Calculated properties

Formula; System; Method; Remark; Result
the aqueous cleavage of the Si-Ge bond of Si(OSiH3)(GeH3)2-GeH3 (a cluster model of SiGe under its native oxide) by HF2⁻; 3 further explicit waters, etchant at 1 mol/L, associative path; ωB97M-V/SMD//B3LYP-D4; this method missed its lab check; "electronic energy of the reactant complex relative to the separated reactants -29.3 kJ/mol; electronic energy of the first transition state relative to the separated reactants (Si-F forms and 2 H transfers) -8.4 kJ/mol; electronic energy of the first intermediate relative to the separated reactants (adduct) -18.6 kJ/mol; electronic energy of the second intermediate relative to the separated reactants (with the bond broken and a new group on the center) -12.0 kJ/mol; electronic energy of the third transition state relative to the separated reactants (Si-F forms and H transfer) -10.6 kJ/mol; electronic energy of the third intermediate relative to the separated reactants (with the bond broken and a new group on the center) -19.8 kJ/mol"
water-induced Ga–P bond scission in aqueous Ga(OH)2(H2O)-PH2 (a molecular model of GaP); hydrolyzed in pure water, 3 more waters included explicitly; ωB97M-V/SMD//B3LYP-D4; "this method missed its lab check; includes the metal's uptake of water; the metal may hold too few waters"; "electronic energy of the reactant complex relative to the separated reactants -62.6 kJ/mol; electronic energy of the first transition state relative to the separated reactants (H transfer) 20.5 kJ/mol; electronic energy of the intermediate relative to the separated reactants (with the bond whole and no new group other than water on the metal) -39.8 kJ/mol; electronic energy of the second transition state relative to the separated reactants (Ga-P breaks) -40.0 kJ/mol; electronic energy of the product complex relative to the separated reactants -49.2 kJ/mol"
OH⁻-mediated Si–O bond scission in the SiO2 model cluster Si(OH)2F-OSiH3 in water; no further explicit waters, etchant at 1 mol/L, associative path; ωB97M-V/SMD//B3LYP-D4; "this method missed its lab check; with so few waters the separated reactants lie too high, so the etchant seems too reactive"; "electronic energy of the reactant complex relative to the separated reactants -105.5 kJ/mol; electronic energy of the first transition state relative to the separated reactants (Si-O forms and H transfer) -54.3 kJ/mol; electronic energy of the intermediate relative to the separated reactants (adduct) -132.2 kJ/mol; electronic energy of the second transition state relative to the separated reactants (Si-O breaks) -80.6 kJ/mol; electronic energy of the product complex relative to the separated reactants -96.9 kJ/mol"
the aqueous cleavage of the Si-O bond of Si(OH)3-OSi(OH)3 (a cluster model of SiO2) by HF with H3PO4; 3 further explicit waters, etchant at 1 mol/L, its parts already together, associative path; ωB97M-V/SMD//B3LYP-D4; this method missed its lab check; "electronic energy of the reactant complex relative to the separated reactants -62.6 kJ/mol; electronic energy of the first transition state relative to the separated reactants (Si-F forms and H transfer) -25.6 kJ/mol; electronic energy of the first intermediate relative to the separated reactants (adduct) -48.1 kJ/mol; electronic energy of the second transition state relative to the separated reactants (H transfer) -43.4 kJ/mol; electronic energy of the second intermediate relative to the separated reactants (adduct) -51.7 kJ/mol; electronic energy of the third transition state relative to the separated reactants (Si-O breaks) -42.3 kJ/mol"
the aqueous cleavage of the Si-N bond of Si(NH2)3-NHSiH3 (a cluster model of silicon nitride) by F⁻ with NH4⁺; 3 further explicit waters, etchant at 1 mol/L, its parts already together, associative path; ωB97M-V/SMD//B3LYP-D4; this method missed its lab check; "electronic energy of the reactant complex relative to the separated reactants -41.9 kJ/mol; electronic energy of the first transition state relative to the separated reactants (Si-F forms) -15.7 kJ/mol; electronic energy of the first intermediate relative to the separated reactants (adduct) -37.0 kJ/mol; electronic energy of the second transition state relative to the separated reactants (H transfer) -15.8 kJ/mol; electronic energy of the second intermediate relative to the separated reactants (adduct) -44.5 kJ/mol; electronic energy of the third transition state relative to the separated reactants (Si-N breaks) -39.3 kJ/mol"
aqueous-phase Ge–Ge cleavage reaction of GeHF2-GeH3 (a cluster model for Ge) with HF; associative pathway, 3 additional explicit waters, etchant concentration 1 mol/L; ωB97M-V/SMD//B3LYP-D4; this method missed its lab check; "electronic energy of the reactant complex relative to the separated reactants -23.5 kJ/mol; electronic energy of the first transition state relative to the separated reactants (Ge-F forms and H transfer) -22.2 kJ/mol; electronic energy of the first intermediate relative to the separated reactants (adduct) -30.7 kJ/mol; electronic energy of the second intermediate relative to the separated reactants (with the bond broken and a new group on the center) 119.7 kJ/mol; electronic energy of the third transition state relative to the separated reactants (H transfer) 120.9 kJ/mol; electronic energy of the product complex relative to the separated reactants -31.1 kJ/mol"
the aqueous cleavage of the Si-Ge bond of Si(GeH3)(OH)2-GeH3 (a cluster model of SiGe) by HF with HCl; 3 further explicit waters, etchant at 1 mol/L, its parts already together, associative path; ωB97M-V/SMD//B3LYP-D4; this method missed its lab check; "electronic energy of the reactant complex relative to the separated reactants -47.9 kJ/mol; electronic energy of the first transition state relative to the separated reactants (Si-F forms and H transfer) -7.7 kJ/mol; electronic energy of the first intermediate relative to the separated reactants (adduct) -25.8 kJ/mol; electronic energy of the second transition state relative to the separated reactants (Si-Ge breaks) -8.7 kJ/mol; electronic energy of the second intermediate relative to the separated reactants (with the bond broken and a new group on the center) -14.5 kJ/mol; electronic energy of the third transition state relative to the separated reactants (2 H transfers) -8.1 kJ/mol"
aqueous-phase peroxyacetic acid oxidation of the Ge-H bond in a GeH(SiH3)(OH)-H cluster representing SiGe; oxidation by a one-step mechanism, 1 mol dm⁻³ etchant, 3 explicit water molecules added; ωB97M-V/SMD//B3LYP-D4; this method missed its lab check; "electronic energy of the reactant complex relative to the separated reactants -34.9 kJ/mol; electronic energy of the product complex relative to the separated reactants -433.2 kJ/mol"